DFT results

r2SCAN+rVV10 predicts that (CH<sub>4</sub>)(S<sub>8</sub>) [Imm2, #44] has a formation energy of -0.08 eV/atom.
r2SCANh predicts that Al<sub>3</sub>YC<sub>3</sub> [R3m, #160] has a formation energy of -0.44 eV/atom.
r2SCAN meta-GGA predicts that Sr2Ca3O(O2)4 [C2/m] has a formation energy of -2.23 eV/atom.
r2SCAN meta-GGA predicts that RhRu [P-3m1, #164] has a formation energy of -0.01 eV/atom.
r2SCAN meta-GGA predicts that W3Ni2CP [Fd-3m] has a formation energy of -0.21 eV/atom.
r2SCAN+rVV10 gives Bi<sub>4</sub>LaK<sub>5</sub>Te<sub>10</sub> [C2/m, #12] a formation energy of -0.93 eV/atom.
r2SCAN meta-GGA predicts that CuNb<sub>3</sub> [P4/nmm, #129] has a formation energy of 0.03 eV/atom.
r2SCAN meta-GGA gives Ru2VSi [Fm-3m] a formation energy of -0.64 eV/atom.